First-principles data

We ran r2SCAN on an O atom (bonded to 1 In, 2 Ga and 1 Zn at 1.90 to 2.37 Å) in amorphous InGaZnO4 of low density (5.24 g/cm³) (defect-free, quenched sample 1) (remark: such values missed their lab check; a learned potential made the glass) and found that its NQCC C_Q for ¹⁷O is 3.73 MHz and its quadrupolar asymmetry is 0.35.